Calculated properties

PtAg3 (Pm-3m), +2% uniaxial strain parallel to [111] by HSE06 → volume 17 Å³ per atom
ordered Sc0.8Ga0.2N (Immm) by LDA → volume 11 Å³ per atom
Hf2Sn2O (P4/mmm) by MACE-MPA-0 (machine-learned potential) → volume 20 Å³ per atom
Sr3PdAs4 (Immm) by PBEsol → volume 26 Å³ per atom
Rh2Cu3 (R-3m), +1% biaxial strain in the (0001) plane by HSE06 → volume 13 Å³ per atom
NaGeSb (P63mc) by HSE06 → volume 28 Å³ per atom
Si3CGe2 (I-4m2), -3.6% uniaxial strain parallel to [110] by optPBE-vdW → volume 17 Å³ per atom
ordered ZrSi1.75Ge0.25 (Cm) by r²SCAN → volume 17 Å³ per atom